First-principles data

Q: What does PBEsol+DMFT give for tetragonal Al5 Co1 Ni4 (P4/mmm, No. 123)?
A: The largest persistent d-electron local moment in the paramagnet is 0.207 μ_B, the largest instantaneous d-shell moment m_inst is 1.312 μ_B and the mass enhancement factor is 1.220.